At the r2SCAN meta-GGA level, W6ZnO12 (space group No. 148) shows a density of 9.92 g/cc, a decomposition energy ΔEd (compound minus competing phases) of 62 meV atom⁻¹ and a cohesive energy of 6.32 eV per atom.
At the r2SCAN+rVV10 level, Ba2K2Te3 (space group No. 198) shows a net spin moment of 0.00 μ_B/atom.
According to r2SCAN meta-GGA, RhMnTe (space group No. 216) has an atomic volume of 19.3 Å³ per atom.
According to GGA-PBEsol, the (211) surface of KNi2P4 (space group I4/mmm) (no spin) has an electron work function of 4.11 eV.